a mean-field microkinetic model on rev-vdW-DF2 (worse than guessing on published processes) run on NH3-based thermal ALD of iridium on Ir(211) from the acetylacetonate precursor Ir(C2H4)2(acac), doses: 10 Pa for 2 s then 100 Pa for 10 s, with 5 s purges, acac: acetylacetonate (remark: this model missed its lab check; every site acts as a step edge in the model; the model has no sink for the precursor's carbon, so any that stays limits growth; no sign that the precursor is stable; rests on which adsorbates are assumed to crowd each other; the precursor may go on decomposing, so the real window may end far lower; the film may be impure) finished: highest temperature of the ALD window (scanned from 50 to 400 °C) = 400 °C